{"compound": "formation of NH2* and H* from NH3* on the Rh(211) slab with EtCp preadsorbed at a surface density of 1.7 nm⁻²", "system": "in-plane cell area 1.78 nm²", "method": "optB88-vdW//rev-vdW-DF2", "remark": "the same calculation in rev-vdW-DF2 missed its lab check on clean surfaces' barriers; the clean surface's cell may differ in width", "ΔΔE_TS (covered − clean, each vs. gas phase) [eV]": 0.32}
{"compound": "step CH3CH2OH* → CH2CH2OH* + H* on DMBD-precovered Ru(0001) (1.3 DMBD/nm²)", "system": "1.59 nm² cell, dmbd: 2,3-dimethylbutadiene", "method": "RPBE//rev-vdW-DF2", "remark": "the clean surface's cell may differ in width", "ΔΔE_TS (covered − clean, each vs. gas phase) [eV]": 0.23}